We ran optPBE-vdW on Al1 Au1 Ni1 Pd3 (P-6m2) and found that its volume is 15.3 Å³/atom.
When Ga1 Ni1 S8 W4 (F-43m) is calculated with GFN1-xTB (tight binding), the longitudinal speed of sound in a polycrystal is 4.585 km/s, the transverse speed of sound in a polycrystal is 2.013 km/s and the elastic Debye temperature is 257.7 K.
When Ag3 Ba1 Ca2 O6 (C2/m) (at the lattice parameters of BaSr2Ag3O6) is calculated with HSE06, the density of states within about 0.4 eV of the Fermi level is 0.130 states/eV per atom.
We ran HSE06 on NiAgSn2 (P21/m) (-1.5% uniaxial strain along [010]) and found that its volume is 19.2 Å³/atom.